First-principles data

Compound	Space group	Case	Theory	Remark	Result
Au₄Ag	I4/mmm	neutral Ag self-interstitial (Agᵢ), supercell size: 25 atoms	LDA	-	electronic density of states near the Fermi level (within about 0.4 eV) 0.256 states/eV per atom
Co₄Hf₂Si₃Ge	Amm2	-	PBEsol	doubtful: it relaxed to a cell whose proportions differ from the given one's by over 8%	electronic density of states near the Fermi level (within about 0.4 eV) 0.583 states/eV per atom; enthalpy of mixing ΔH_mix from the I4/mmm end members Co₂HfSi₂ and Co₂HfGe₂ 0.724 meV per atom
Zr₄Ni₇Ge₆	Im3̄m	-	HSE12s	-	electronic density of states near the Fermi level (within about 0.4 eV) 0.617 states/eV per atom
LaPt₂Zn₂	I4/mmm	-	r2SCAN+D3(BJ)-ATM	-	electronic density of states near the Fermi level (within about 0.4 eV) 0.423 states/eV per atom
Pu₂Ni₂Sn	P4/mbm	-	r2SCAN	not the ground state	electronic density of states near the Fermi level (within about 0.4 eV) 1.251 states/eV per atom; degree of spin polarisation around EF 62.03 %; maximum local spin moment 4.737 Bohr magnetons
AuCu₄	C2/m	-	EV93	-	electronic density of states near the Fermi level (within about 0.4 eV) 0.287 states/eV per atom
Zr3PdCu2Al3	P-62m	Ag substituting for Cu, 1 in 12	r2SCAN	-	electronic density of states near the Fermi level (within about 0.4 eV) 0.506 states/eV per atom
V2Mo13	P-1	-	HSE12s	-	electronic density of states near the Fermi level (within about 0.4 eV) 0.419 states/eV per atom
LaRhNiSnSb	P4/nmm	neutral antisite Rh on the Sb sublattice (RhSb), supercell size: 30 atoms	PBEsol	-	electronic density of states near the Fermi level (within about 0.4 eV) 0.653 states/eV per atom
TiNb₂	I4/mmm	neutral Ti vacancy (VTi), supercell size: 27 atoms	r2SCAN+SOC	-	electronic density of states near the Fermi level (within about 0.4 eV) 1.405 states/eV per atom
RhPdIn₂	P4/mmm	neutral antisite Pd on the In sublattice (PdIn), supercell size: 32 atoms	r2SCAN+SOC	-	electronic density of states near the Fermi level (within about 0.4 eV) 0.418 states/eV per atom
Ni₂AgIn	P3̄m1	-	PBEsol	-	electronic density of states near the Fermi level (within about 0.4 eV) 0.883 states/eV per atom
Cu₂SnTe₃	Cm	I atom occupying a Te lattice site (ITe) (next to 3 Cu and 1 Sn), 1 out of 15	vdW-DF-cx	-	electronic density of states near the Fermi level (within about 0.4 eV) 0.290 states/eV per atom
pyrite iridium oxide	-	Se atom occupying an Ir lattice site (SeIr), 25% Se substitution	HSE06	-	electronic density of states near the Fermi level (within about 0.4 eV) 0.194 states/eV per atom
Nb₂Te	P4/nmm	neutral H in an interstitial position (Hᵢ), supercell size: 24 atoms	LDA	-	electronic density of states near the Fermi level (within about 0.4 eV) 0.666 states/eV per atom
Cu14ZnIn	P4/mmm	neutral Cu vacancy (site 1 of 5), 32-atom cell	r2SCAN	-	electronic density of states near the Fermi level (within about 0.4 eV) 0.295 states/eV per atom
TiMoNi₄Si₉	Cm	Co atom occupying a Ni lattice site (CoNi) (site 4 of 4), 1 out of 12	PBEsol	-	electronic density of states near the Fermi level (within about 0.4 eV) 0.407 states/eV per atom
anti-CdI2-type CTa₂	-	neutral Ta vacancy (VTa), supercell size: 27 atoms	r2SCAN	-	electronic density of states near the Fermi level (within about 0.4 eV) 0.369 states/eV per atom
TiPtTe₄	P3̄m1	neutral Ti vacancy (VTi), supercell size: 24 atoms	HSE12s	-	electronic density of states near the Fermi level (within about 0.4 eV) 0.332 states/eV per atom
RuCo₂Cu	R3m	Mn atom occupying a Co lattice site (MnCo) (site 4 of 4), 25% Mn substitution	MS1	-	electronic density of states near the Fermi level (within about 0.4 eV) 0.985 states/eV per atom; degree of spin polarisation around EF -22.01 %; cell spin magnetic moment 8.339 Bohr magnetons; maximum local spin moment 3.031 Bohr magnetons
SrCa3Au4	P4/mmm	neutral Ca vacancy (site 2 of 3), 32-atom cell	r2SCAN	-	electronic density of states near the Fermi level (within about 0.4 eV) 0.598 states/eV per atom
NbW₃Se₈	Pmm2	-	SG4	-	electronic density of states near the Fermi level (within about 0.4 eV) 0.294 states/eV per atom
bcc molybdenum	-	-	WC	-	electronic density of states near the Fermi level (within about 0.4 eV) 0.650 states/eV per atom
Ti₃AuH₃	Pm3̄n	Ga atom occupying an Au lattice site (GaAu), 1 out of 4	r2SCAN+SOC	-	electronic density of states near the Fermi level (within about 0.4 eV) 0.508 states/eV per atom
LaRh₂Si₂N	I4/mmm	-	HSE12	-	electronic density of states near the Fermi level (within about 0.4 eV) 0.239 states/eV per atom
Pd₆AgBi	P4/mmm	-	OFR2	-	electronic density of states near the Fermi level (within about 0.4 eV) 0.779 states/eV per atom
MgLaCu₂Si₂	C2/m	Pt atom occupying a Cu lattice site (PtCu), 1 out of 8	r2SCAN	-	electronic density of states near the Fermi level (within about 0.4 eV) 0.351 states/eV per atom
FeGa₅	I4/mcm	Zn atom occupying a Ga lattice site (ZnGa) (2-fold site), 1 out of 20	PBEsol	-	electronic density of states near the Fermi level (within about 0.4 eV) 0.602 states/eV per atom; degree of spin polarisation around EF -20.54 %; maximum local spin moment 0.732 Bohr magnetons
Zr₅Te₄	I4/m	Ca atom occupying a Zr lattice site (CaZr) (12-fold site), 1 out of 15	MS1	-	electronic density of states near the Fermi level (within about 0.4 eV) 0.673 states/eV per atom
Mg₂Sc₆C	Fm3̄m	-	r2SCAN	-	electronic density of states near the Fermi level (within about 0.4 eV) 0.977 states/eV per atom
Ta₂Pd	P4/nmm	neutral Ta vacancy (VTa) (next to 1 Pd and 13 Ta), supercell size: 24 atoms	mBEEF	-	electronic density of states near the Fermi level (within about 0.4 eV) 0.770 states/eV per atom
Pt₂Si₃	P6₃/mmc	-	r2SCAN	-	electronic density of states near the Fermi level (within about 0.4 eV) 0.253 states/eV per atom